DFT results

crystal	symmetry	method	calculated band gap [eV]	measured
Hf2SnSiO8	#119	DFT (PBEsol)	3.26	-
LiCuS	P42/mmc	PBEsol+U	1.08	LiCuS (phase not stated): optical gap = 2.0 eV (indirect transition assumed, sputtered film, optical transmission and reflection)